Computed values

Task: estimate the PBEsol result for Ga5N4P [I-4m2] (+0.5% (001) biaxial strain).
Answer: calculated band gap 0.0 eV

Q: What does LDA give for BTe [Fmm2] (+2.25% shear strain between [010] and [100])?
A: The calculated band gap is 1.3 eV.